First-principles data

## amorphous SiO2 of ordinary density, built by bond switching, one Cl2 molecule, at one cell's lowest site, centred 3.1 Å from the nearest atom of the undisturbed glass, closest contact Cl to O 2.68 Å, at rest
r2SCAN+rVV10 results
remark: the glass is a bond-switching model
guest harm. vib. freq. (highest, glass fixed): 540 cm⁻¹
2nd highest guest harmonic frequency in the frozen-host approximation: 110 cm⁻¹
3rd highest guest harmonic frequency in the frozen-host approximation: 100 cm⁻¹
harmonic vibrational frequency of the guest's 4th highest mode with the glass atoms frozen: 80 cm⁻¹
harmonic vibrational frequency of the guest's 5th highest mode with the glass atoms frozen: 70 cm⁻¹
harmonic vibrational frequency of the guest's 6th highest mode with the glass atoms frozen: 60 cm⁻¹